{"formula": "K2PaTaO6 (potassium protactinium tantalum oxide)", "sg": "No. 99", "xc": "r2SCAN", "3p orbital population per K atom (occupied states)": 6.0, "mean energy of the filled potassium 3p states measured from the valence band edge [eV]": -11.65, "6d orbital population per Pa atom (occupied states)": 1.7, "mean energy of the filled protactinium 6d states measured from the valence band edge [eV]": -2.98, "5f orbital population per Pa atom (occupied states)": 1.5, "mean energy of the filled protactinium 5f states measured from the valence band edge [eV]": -1.81}
{"formula": "Zr2SnN (zirconium tin nitride)", "sg": "No. 194", "xc": "r2SCAN", "2p orbital population per N atom (occupied states)": 4.0, "centre of gravity of the occupied N 2p states with respect to the Fermi energy [eV]": -5.49}
{"formula": "Zr2Zn3In intermetallic", "sg": "No. 69", "xc": "r2SCAN", "4d orbital population per Zr atom (occupied states)": 3.5, "centre of gravity of the occupied Zr 4d states with respect to the Fermi energy [eV]": -1.71, "3d orbital population per Zn atom (occupied states)": 9.9, "centre of gravity of the occupied Zn 3d states with respect to the Fermi energy [eV]": -7.30, "5s orbital population per In atom (occupied states)": 1.3, "centre of gravity of the occupied In 5s states with respect to the Fermi energy [eV]": -6.37}
{"formula": "PtRhO4 (platinum rhodium oxide)", "sg": "No. 10", "xc": "r2SCAN", "5d orbital population per Pt atom (occupied states)": 7.5, "centre of gravity of the occupied Pt 5d states with respect to the Fermi energy [eV]": -4.73, "4d orbital population per Rh atom (occupied states)": 7.0, "centre of gravity of the occupied Rh 4d states with respect to the Fermi energy [eV]": -3.50, "2p orbital population per O atom (occupied states)": 4.8, "centre of gravity of the occupied O 2p states with respect to the Fermi energy [eV]": -4.72}
{"formula": "La4Mg3Ni2", "sg": "P2/m", "xc": "r2SCAN", "5d orbital population per La atom (occupied states)": 2.6, "centre of gravity of the occupied La 5d states with respect to the Fermi energy [eV]": -1.56, "4f orbital population per La atom (occupied states)": 0.2, "centre of gravity of the occupied La 4f states with respect to the Fermi energy [eV]": -1.27, "3d orbital population per Ni atom (occupied states)": 8.9, "centre of gravity of the occupied Ni 3d states with respect to the Fermi energy [eV]": -1.94}
{"formula": "Hf2ZrNiPd3As4", "sg": "No. 6", "xc": "r2SCAN", "5d orbital population per Hf atom (occupied states)": 3.0, "centre of gravity of the occupied Hf 5d states with respect to the Fermi energy [eV]": -3.28, "4d orbital population per Zr atom (occupied states)": 3.1, "centre of gravity of the occupied Zr 4d states with respect to the Fermi energy [eV]": -2.97, "3d orbital population per Ni atom (occupied states)": 8.9, "centre of gravity of the occupied Ni 3d states with respect to the Fermi energy [eV]": -2.07}
{"formula": "Cu2SeCl2", "sg": "C2/c", "xc": "r2SCAN", "3d orbital population per Cu atom (occupied states)": 9.6, "centre of gravity of the occupied Cu 3d states with respect to the Fermi energy [eV]": -2.43, "4p orbital population per Se atom (occupied states)": 4.5, "centre of gravity of the occupied Se 4p states with respect to the Fermi energy [eV]": -3.51, "3p orbital population per Cl atom (occupied states)": 5.6, "centre of gravity of the occupied Cl 3p states with respect to the Fermi energy [eV]": -3.81}
{"formula": "AgSc2S4 (silver scandium sulfide)", "sg": "No. 227", "xc": "r2SCAN", "4d orbital population per Ag atom (occupied states)": 9.7, "centre of gravity of the occupied Ag 4d states with respect to the Fermi energy [eV]": -3.18, "3d orbital population per Sc atom (occupied states)": 1.6, "3p orbital population per S atom (occupied states)": 4.8, "centre of gravity of the occupied S 3p states with respect to the Fermi energy [eV]": -2.10}
{"formula": "La2NiPd3As4", "sg": "P-4m2", "xc": "r2SCAN", "4d orbital population per Pd atom (occupied states)": 9.2, "centre of gravity of the occupied Pd 4d states with respect to the Fermi energy [eV]": -3.82, "4s orbital population per As atom (occupied states)": 1.6, "centre of gravity of the occupied As 4s states with respect to the Fermi energy [eV]": -11.54, "4p orbital population per As atom (occupied states)": 3.6, "centre of gravity of the occupied As 4p states with respect to the Fermi energy [eV]": -3.89}
{"formula": "BaCuAgSb2", "sg": "I-4m2", "xc": "r2SCAN+rVV10", "5s orbital population per Sb atom (occupied states)": 1.7, "centre of gravity of the occupied Sb 5s states with respect to the Fermi energy [eV]": -9.99, "5p orbital population per Sb atom (occupied states)": 4.1, "centre of gravity of the occupied Sb 5p states with respect to the Fermi energy [eV]": -3.36}
{"formula": "CuCd2NpO6", "sg": "C2/m", "xc": "r2SCAN+U", "5f orbital population per Np atom (occupied states)": 3.6, "mean energy of the filled neptunium 5f states measured from the valence band edge [eV]": -1.74, "2p orbital population per O atom (occupied states)": 4.8, "mean energy of the filled oxygen 2p states measured from the valence band edge [eV]": -2.79}
{"formula": "C4H3KO4", "sg": "No. 57", "xc": "r2SCAN+rVV10", "2p orbital population per O atom (occupied states)": 4.7, "mean energy of the filled oxygen 2p states measured from the valence band edge [eV]": -2.68}
{"formula": "TlTa(PO4)2", "sg": "No. 164", "xc": "r2SCAN", "3p orbital population per P atom (occupied states)": 1.0, "mean energy of the filled phosphorus 3p states measured from the valence band edge [eV]": -5.24, "2p orbital population per O atom (occupied states)": 5.0, "mean energy of the filled oxygen 2p states measured from the valence band edge [eV]": -3.03}
{"formula": "Ba2In6Sn intermetallic", "sg": "No. 164", "xc": "r2SCAN", "5s orbital population per Sn atom (occupied states)": 1.4, "centre of gravity of the occupied Sn 5s states with respect to the Fermi energy [eV]": -7.38, "5p orbital population per Sn atom (occupied states)": 2.8, "centre of gravity of the occupied Sn 5p states with respect to the Fermi energy [eV]": -2.88}
{"formula": "Sc2RuZn4", "sg": "P4/nmm", "xc": "r2SCAN", "3d orbital population per Sc atom (occupied states)": 2.2, "centre of gravity of the occupied Sc 3d states with respect to the Fermi energy [eV]": -1.98, "4d orbital population per Ru atom (occupied states)": 7.9, "centre of gravity of the occupied Ru 4d states with respect to the Fermi energy [eV]": -2.14, "3d orbital population per Zn atom (occupied states)": 9.9, "centre of gravity of the occupied Zn 3d states with respect to the Fermi energy [eV]": -7.44}
{"formula": "Ag8Au4Ge", "sg": "Pm", "xc": "r2SCAN", "4d orbital population per Ag atom (occupied states)": 9.9, "centre of gravity of the occupied Ag 4d states with respect to the Fermi energy [eV]": -4.74, "5d orbital population per Au atom (occupied states)": 9.8, "centre of gravity of the occupied Au 5d states with respect to the Fermi energy [eV]": -4.37, "4s orbital population per Ge atom (occupied states)": 1.7, "centre of gravity of the occupied Ge 4s states with respect to the Fermi energy [eV]": -8.44}
{"formula": "SrMgRhZn2 intermetallic", "sg": "No. 123", "xc": "r2SCAN", "4d orbital population per Rh atom (occupied states)": 9.0, "centre of gravity of the occupied Rh 4d states with respect to the Fermi energy [eV]": -2.50, "3d orbital population per Zn atom (occupied states)": 10, "centre of gravity of the occupied Zn 3d states with respect to the Fermi energy [eV]": -7.00}
{"formula": "Ta4Nb2Ge3C3", "sg": "No. 15", "xc": "r2SCAN", "4p orbital population per Ge atom (occupied states)": 2.8, "centre of gravity of the occupied Ge 4p states with respect to the Fermi energy [eV]": -3.44, "2p orbital population per C atom (occupied states)": 3.2, "centre of gravity of the occupied C 2p states with respect to the Fermi energy [eV]": -5.02}
{"formula": "CsNiPaTe3 (cesium nickel protactinium telluride)", "sg": "No. 11", "xc": "r2SCAN+rVV10", "5p orbital population per Cs atom (occupied states)": 6.0, "centre of gravity of the occupied Cs 5p states with respect to the Fermi energy [eV]": -9.70, "3d orbital population per Ni atom (occupied states)": 8.9, "centre of gravity of the occupied Ni 3d states with respect to the Fermi energy [eV]": -1.73, "6d orbital population per Pa atom (occupied states)": 3.1, "5f orbital population per Pa atom (occupied states)": 1.7}
{"formula": "Li2PbBeO4 (lithium lead beryllium oxide)", "sg": "No. 82", "xc": "r2SCAN", "6s orbital population per Pb atom (occupied states)": 1.0, "mean energy of the filled lead 6s states measured from the valence band edge [eV]": -6.43, "6p orbital population per Pb atom (occupied states)": 1.0, "mean energy of the filled lead 6p states measured from the valence band edge [eV]": -2.62, "2p orbital population per O atom (occupied states)": 5.0, "mean energy of the filled oxygen 2p states measured from the valence band edge [eV]": -1.55}
{"formula": "K2NiSe2 (potassium nickel selenide)", "sg": "No. 71", "xc": "r2SCAN+rVV10", "3p orbital population per K atom (occupied states)": 6.0, "mean energy of the filled potassium 3p states measured from the valence band edge [eV]": -14.42, "3d orbital population per Ni atom (occupied states)": 8.8, "mean energy of the filled nickel 3d states measured from the valence band edge [eV]": -1.20, "4p orbital population per Se atom (occupied states)": 5.0, "mean energy of the filled selenium 4p states measured from the valence band edge [eV]": -2.74}
{"formula": "Cs2Na3TlO4 (cesium sodium thallium oxide)", "sg": "No. 14", "xc": "r2SCAN", "5p orbital population per Cs atom (occupied states)": 5.9, "mean energy of the filled cesium 5p states measured from the valence band edge [eV]": -7.92, "6s orbital population per Tl atom (occupied states)": 1.0, "mean energy of the filled thallium 6s states measured from the valence band edge [eV]": -5.04, "6p orbital population per Tl atom (occupied states)": 0.9, "mean energy of the filled thallium 6p states measured from the valence band edge [eV]": -1.80}
{"formula": "Y4TeSe5", "sg": "No. 12", "xc": "r2SCAN+rVV10", "4d orbital population per Y atom (occupied states)": 1.8, "5s orbital population per Te atom (occupied states)": 1.6, "mean energy of the filled tellurium 5s states measured from the valence band edge [eV]": -11.12, "5p orbital population per Te atom (occupied states)": 4.6, "mean energy of the filled tellurium 5p states measured from the valence band edge [eV]": -2.78, "4p orbital population per Se atom (occupied states)": 4.7}
{"formula": "Y2PdGeSi", "sg": "No. 12", "xc": "r2SCAN", "4d orbital population per Y atom (occupied states)": 2.1, "centre of gravity of the occupied Y 4d states with respect to the Fermi energy [eV]": -2.32, "4d orbital population per Pd atom (occupied states)": 9.2, "centre of gravity of the occupied Pd 4d states with respect to the Fermi energy [eV]": -3.66, "4s orbital population per Ge atom (occupied states)": 1.3, "centre of gravity of the occupied Ge 4s states with respect to the Fermi energy [eV]": -8.75}